First-principles data

Formula  Space group  System  Theory  Remark  Result
silicon carbide (SiC)  F4̄3m, no. 216  W on Si's site at the C core of the Lomer edge dislocation, Burgers vector 1/2⟨110⟩, line along ⟨110⟩, glide plane (001), core structure: 5/7 ring, one defect per 12.3 Å of line  r2SCAN  the crystal between the cell's cores is strongly sheared  shortest interatomic distance from W in the bulk crystal (charge state +1) 1.99 Å; Löwdin atomic charge on W in the bulk (q = +1) 1.16 e; Hirshfeld magnetic moment of W in the bulk in charge state +1 0.67 Bohr magnetons
tungsten interstitial in amorphous Zr₂Al₂O₇  -  defect charge +6, energetically preferred site of each cell, arithmetic mean over cells  r2SCAN  this method missed its lab check; a learned potential made the glass  nearest-neighbour distance from W 1.81 Å